## grain boundary diffusion of Au along the Σ5 (310)[001] symmetric tilt grain boundary in fcc Cu
RPBE results
remark: the same calculation in r2SCAN missed its lab check
energy barrier for migration along [001] of the pair formed by Au on a Cu site and a Cu vacancy: 0.81 eV
energy barrier for migration along [1-30] of the pair formed by Au on a Cu site and a Cu vacancy: 0.96 eV
migration energy of the Au interstitial or interstitialcy along [001]: 0.94 eV
migration energy of the Au interstitial or interstitialcy along [1-30]: 1.10 eV